Simulation summary

r²SCAN run on CoSb3 (cobalt triantimonide) (No. 204), neutral antimony-on-cobalt antisite defect (SbCo), 32-atom supercell, Sb-rich conditions finished: E_f = 3.22 eV
PBE0 run on Mg2Zn2Br3Cl5 (No. 1) finished: theoretical band-gap energy = 5.80 eV
DFT-LDA run on Sr4Bi3 (No. 220), neutral bismuth-site vacancy (VBi), calculated in a cell of 28 atoms (remark: doubtful) finished: N(E) within ~0.4 eV of E_F = 0.241 states/eV per atom
GGA-PBE run on Ca2Zn2S3Se(11-20) (No. 156), 4.2 Å thick finished: surface energy = 0.17 J m⁻²
DFT-LDA run on B2NP (R3m) (remark: doubtful: the gap is so narrow that the bands may be crossed or inverted) finished: theoretical band-gap energy = 0.14 eV
TPSS run on Si2GeN4 (P21/m), S substituting for N (site 2 of 4), 1 in 16 (remark: doubtful) finished: total spin magnetic moment of the cell = 1 Bohr magnetons
GGA-PBE run on L10 AuCu(1 1 0) (No. 123), 8.1 Å thick finished: work function Φ = 4.91 eV
GGA-PBE run on PdNiGe2(1 0 0) (No. 31), 7.0 Å thick finished: N(E) within ~0.2 eV of E_F = 0.423 states/eV per atom
GGA-PBEsol run on CaPbHf2O6 (No. 25) (remark: doubtful) finished: hole effective mass (harmonic mean over directions) = 2.114 m_e
DFT-LDA run on Sc4AlInN6 (No. 8) finished: E_form = -1.98 eV atom⁻¹
PBE+SOC run on ordered Ga0.5Al0.5P(0 1 0) (No. 26), 20.2 Å thick finished: conduction band minimum below the vacuum level = 4.08 eV
optB88-vdW run on ZnSiN2 (zinc silicon nitride) (No. 160), (11-20)-oriented surface, 7.6 Å thick finished: ionization potential = 5.60 eV
GGA-PBEsol run on TaNbN (No. 129) finished: N(E) within ~0.2 eV of E_F = 0.539 states/eV per atom
PET-OMAD-S+D3(BJ) (machine-learned potential) run on SrCaPBr (No. 123) finished: K_0 = 52 GPa
GGA-PBE run on ordered Ge0.5Si0.5O2(0 1 0) (No. 65), 9.2 Å thick finished: ionization potential = 7.69 eV
PBE+D3 run on ordered Cd0.75Hg0.25S (No. 156) finished: theoretical maximum bandgap in the neighbourhood of the Fermi energy = 0.839 eV, theoretical E_LUMO − E_HOMO = 0.839 eV